Computed values

ordered inverse spinel zinc orthostannate in P4122, no. 91, Au substituting for Zn, 4c site, 4-fold coordinated by oxygen, average site–O distance 1.99 Å by HSE06 hybrid DFT => E_ZPL (hole capture, initial charge -1) 2.05 eV, Franck-Condon shift dFC for capture of a hole by a center of charge -1 0.77 eV, ⟨ħω⟩ (h⁺ capture, initial q = -1) 56 meV, lower-bound estimate of the Huang–Rhys parameter S for hole trapping in charge state -1 13.7, classical NMP hole-capture barrier (initial charge state -1) 0.54 eV, PL band maximum ħω_max for radiative capture of a VBM hole in charge state -1 1.29 eV
amorphous phase of In-Ga-Zn-O with 3:1:2 cation stoichiometry, Zn atom (bonded to 4 O at 1.91 to 2.26 Å), defect-free quenched configuration #3 by HSE06 on r2SCAN geometries (remark: such values missed their lab check; a learned potential made the glass) => ⁶⁷Zn NMR quadrupolar coupling parameter C_Q 38.0 MHz
surface reaction RuH(PF2)2_ads → RuH(PF2)_ads + PF2_ads over Ru(0001) by harmonic transition-state theory on optB88-vdW//rev-vdW-DF2 (remark: the same calculation in rev-vdW-DF2 missed its lab check on barriers; an earlier saddle may be higher) => 200 °C forward rate constant, log10(k/s⁻¹) 7.5, 300 °C forward rate constant, log10(k/s⁻¹) 8.3, 400 °C forward rate constant, log10(k/s⁻¹) 8.9, log10 of the reverse rate coefficient in s⁻¹ per surface site at 300 °C, for unit coverages of the reacting species 8.1
hydroxylated (0001) surface of α-Al2O3 (15.3 bridging OH per nm²) after OH-to-F exchange of 5.1 per nm², cell area 1.37 nm² by HSE06//r2SCAN+rVV10 => HOMO level of the slab's upper half relative to vacuum -7.70 eV, LUMO level of the upper half of the slab relative to vacuum -0.60 eV
amorphous InGaZnO4 (cooled at 270 K/ps), O atom (neighbours Ga at 1.83 Å (which has 4 O), In at 2.15 Å (6 O), In at 2.16 Å (5 O); 2.68 Å from the defect) at interstitial H (charge -1; as H on metal; nearest metals Zn at 1.7 Å, In at 1.9 Å, Zn at 2.6 Å, Ga at 2.8 Å and Ga at 3.0 Å) by LAK ΔSCF on r2SCAN geometries (remark: not checked against measurements; a learned potential made the glass; usually not the lowest form at this charge; without the cell's charged background, about 0.2 eV higher per unit of positive charge) => XPS chemical shift ΔEb of the O 1s level relative to its mean in the defect-free film -0.47 eV
amorphous SiO2, reaction Si-O + H2O → Si-OH + H-O of one molecule with one Si-O bond, at one 1.62 Å bond picked as typical, with the attacked Si bonded to 4 O, and the leaving O to 2 Si at an angle of 128° to the bond by rev-vdW-DF2 on r2SCAN+rVV10 geometries (remark: not checked against measurements; a learned potential made the glass) => insertion energy of the intact molecule from the gas phase to a site beside the bond in the empty glass -0.26 eV
cubic copper in Fm-3m, no. 225, substitutional Si dopant by r2SCAN meta-GGA => point-defect relaxation volume from a 216-site supercell calculation 0.5 Å3, separation between the defect atom and its nearest Cu neighbour 2.52 Å, Bader net charge of the silicon atom forming the defect 0.09 e
cubic rhodium metal in Fm-3m, no. 225, O_i at the pure edge dislocation, b = (1/2)⟨110⟩,, dislocation with b = 1/2⟨110⟩ lying along ⟨112⟩ in the (111) slip plane, defect–image distance 9.3 Å along the line by RPBE on PBEsol geometries (remark: the same calculation in r2SCAN missed its lab check in other metals) => defect–dislocation interaction energy, with attraction counted as positive 1.24 eV